Simulation summary

With r2SCAN meta-GGA, we obtain for C3 Se2 Y6 (C2/m) a work of adhesion W<sub>ad</sub> on Al(111) (r2SCAN) of 1.17 J/m2.
With r²SCAN+rVV10, we obtain for Pm-3m PrCd(100) on Fm-3m ThSe(100) an ideal work of separation of 1.43 J/m2, a shortest distance across the interface of 2.87 Å and a contact potential difference of 0.350 eV.